Simulation summary

When a Si atom (bonded to 1 H at 1.48 Å, 2 O at 1.64 to 1.65 Å and 1 Si at 2.34 Å; 1.4 Å into the amorphous SiO2 from the interface) in a stack of SiO2 on Si(111) is calculated with r2SCAN ΔSCF on HSE06 geometries (remark: atoms' shifts narrowly missed their lab check; one small model of the interface; the frozen core made Si's shifts 12% too large in test molecules; includes this model's interface dipole), the Si 2p BE shift (reference: mean Si⁰ peak position inside the Si layer) is 2.16 eV.
We ran PBEsol ΔSCF on HSE06 geometries on a Si atom (bonded to 4 O at 1.58 to 1.66 Å; 4.4 Å from the defect's centre; 2.4 Å into the amorphous SiO2 from the interface at the N face (000-1) of GaN) at interstitial H (charge -1; 4.0 Å into the amorphous SiO2 from the interface at the N face (000-1) of GaN) in a stack of SiO2/GaN stack with interfaces on the polar GaN faces (remark: atoms' shifts narrowly missed their lab check; one small model of the interface; atoms move off their sites; the frozen core made Si's shifts 12% too large in test molecules; not converged with the cell's size) and found that its Si 2p CLS vs. mean BE inside defect-free a-SiO2 is -1.28 eV and its initial-state contribution to the Si 2p core-level shift relative to the mean line position inside defect-free amorphous SiO2 is -0.98 eV.